Computed values

A neutral Cu-site vacancy (VCu) in CuGaCl2I2 [P1] (supercell size: 36 atoms) was studied in HSE06, where its theoretical widest gap near the Fermi level equals 3.367 eV, its theoretical gap between filled and empty levels equals 0.128 eV and its largest spin moment on one atom equals 0.257 μB. Within PBEsol, the (11-20) surface of LuSF [R-3m] (slab thickness = 3.9 Å) is found to have a surface energy of 0.53 J/m². The (100) surface of ErPdAsP [P4/nmm] (5.8 Å film) was studied in PBEsol, where its mean distance to the nearest neighbour equals 2.570 Å, its distance between the film's outermost nuclei equals 4.122 Å and its shortest distance between two atoms equals 2.279 Å. Within HSE06, the (10-10) surface of Zr2VCo3 [P63/mmc] (slab thickness = 8.7 Å) is found to have a theoretical band gap of 0.00 eV. Within HSE06, Nb substituting for Mo in K2BaMo2O8 [R-3m] (1 in 4) is found to have a theoretical widest gap near the Fermi level of 4.212 eV, a net spin moment of the cell of 1 μB and a largest spin moment on one atom of 0.322 μB. Within r2SCAN, a P dopant on a Se site (PSe) in In3Se4 [P-43m] (site fraction 1/16) is found to have a substitution energy of 0.17 eV. Within vdW-DF, a neutral Li-site vacancy (VLi) (site 6 of 6) in trilithium tantalate (Li3TaO4) [P2/c] (48-atom supercell, elemental reference states) (remark: doubtful: it includes the strain energy of another functional's geometry) is found to have a formation energy of 5.05 eV. A Cd dopant on a Zn site (CdZn) in Zr5ZnSb3 [P63/mcm] (site fraction 1/4) was studied in PBEsol, where its substitution energy equals 0.85 eV. Zr3TaSi2 [Fmm2] was studied in PBEsol, where its formation energy equals -0.78 eV per atom. Within PET-MAD-S 1.6 (machine-learned potential), SnPbCd8Se2Te8 [Cmmm] is found to have a volume of 28.2 Å³ per atom. A Te dopant on a S site (TeS) (site 1 of 3) in a sheet of Hf2Pt2S3Se5 (site fraction 1/9) was studied in HSEsol, where its theoretical widest gap near the Fermi level equals 1.317 eV and its theoretical gap between filled and empty levels equals 1.317 eV. Within PBEsol, a neutral Sc-site vacancy (v_Sc) in ScV3B8 [P6/mmm] (48-atom supercell, elemental reference states) is found to have a formation energy of 4.73 eV. Within HSE06, Ca2SnSiO6 [C2/m] (remark: doubtful: the cell and its end members may not have kept one structure) is found to have an energy of mixing from CaSnO3 and CaSiO3 in the Cmcm structure of 48.10 meV/atom. A Co dopant on a Pd site (CoPd) in FePd2Ni7 [P2/m] (site fraction 1/6) was studied in r2SCAN, where its density of states within about 0.4 eV of the Fermi level equals 0.974 states/eV per atom, its spin polarisation near the Fermi level equals -70.65 %, its net spin moment of the cell equals 28.39 μB and its largest spin moment on one atom equals 3.138 μB. A Ti dopant on a Sc site (TiSc) (site 2 of 5) in YSc5InN7 [R3m] (site fraction 1/15) was studied in r2SCAN, where its lattice constant a equals 3.235 Å, its lattice constant c equals 55.11 Å, its mean distance from the doped site to its 6 nearest neighbours equals 2.182 Å and its change in volume per atom equals -1.025 %. Within r2SCAN, the (001) surface of Ta4Nb [I4/m] (slab thickness = 8.2 Å) is found to have a theoretical band gap of 0.00 eV.